First-principles data

| Crystal | Space group | Case | Theory | Remark | Surface energy [J/m2] |
|---|---|---|---|---|---|
| rhombohedral Zn2Cu2PdTi2(10-11) surface | R-3m | 7.2 Å thin film | PET-OMat-S (machine-learned potential) | - | 1.84 |
| orthorhombic Hg4CdSSe4(010) surface | Imm2 | 4.3 Å thin film | PET-OMat-S (machine-learned potential) | - | 0.11 |
| monoclinic AuRbSeS2(010) surface | C2/c | 12.4 Å thin film | DFT-r2SCAN | - | 0.10 |
| tetragonal ScSmSi(001) surface | I4/mmm | 7.8 Å thin film | MACE-MPA-0 (machine-learned potential) | - | 0.69 |
| tetragonal Rh2LaSi2(100) surface | I4/mmm | 6.1 Å thin film | DFT-r2SCAN | - | 1.76 |
| rhombohedral BiY2Te(11-20) surface | R-3m | 6.6 Å thin film | MACE-MPA-0 (machine-learned potential) | - | 0.72 |
| monoclinic AlBiTe3(010) surface | P2_1/m | 12.4 Å thin film | DFT-r2SCAN | doubtful: it includes the strain energy of another functional's geometry | 0.18 |
| orthorhombic tin(II) oxide (SnO) | P2_12_12_1 | (010) face, 8.2 Å thin film | DFT-r2SCAN | - | 0.51 |
| tetragonal Ga5Co2Hf(100) surface | I4/mmm | 3.9 Å thin film | DFT-PBEsol | - | 1.82 |
| orthorhombic ZnMg2S2Se(110) surface | Cmc2_1 | 18.0 Å thin film | DFT-r2SCAN | - | 0.50 |
| tetragonal Ti3CN2(100) surface | P4/nmm | 6.0 Å thin film | DFT-PBEsol | - | 3.35 |
| trigonal Co3MoSi5(11-20) surface | P3m1 | 7.5 Å thin film | DFT-r2SCAN | - | 2.18 |
| YbBr2 | Pnnm | (010) surface, 10.2 Å film | DFT-PBEsol | - | 0.28 |
| YScRhPt | P4mm | (110) surface, 4.7 Å film | DFT-HSE06 | doubtful: it includes the strain energy of another functional's geometry | 1.20 |
| rhombohedral CrLiSe2(11-20) surface | R-3m | 11.0 Å thin film | DFT-r2SCAN | - | 0.86 |
| cubic InZnRhZr(110) surface | F-43m | 6.9 Å thin film | r2SCAN+SOC | doubtful: it includes the strain energy of another functional's geometry | 1.40 |
| monoclinic SnBa2Te3(001) surface | C2/c | 4.5 Å thin film | HISS | doubtful: it includes the strain energy of another functional's geometry | 0.39 |
| orthorhombic CoLa3(100) surface | Pnma | 10.4 Å thin film | SevenNet-l3i5 (machine-learned potential) | - | 0.58 |
| hexagonal Cd2Gd(11-20) surface | P6/mmm | 4.9 Å thin film | DFT-r2SCAN | - | 0.99 |
| monoclinic Zn4Rh2Mg3(100) surface | C2/m | 8.3 Å thin film | r2SCAN+SOC | doubtful: it includes the strain energy of another functional's geometry | 1.49 |
| orthorhombic uranyl oxide (UO3) | P2_12_12_1 | (100) face, 10.4 Å thin film | MACE-MPA-0 (machine-learned potential) | - | 0.65 |
| rhombohedral Co5Ru2(0001) surface | R-3m | 14.2 Å thin film | DFT-PBEsol | - | 2.72 |
| monoclinic Ti4C2O(001) surface | C2/m | 9.2 Å thin film | r2SCAN+D3(BJ) | - | 2.75 |
| monoclinic Pb2RuSrO6(001) surface | P2_1/c | 12.4 Å thin film | DFT-r2SCAN | doubtful: it includes the strain energy of another functional's geometry | 0.65 |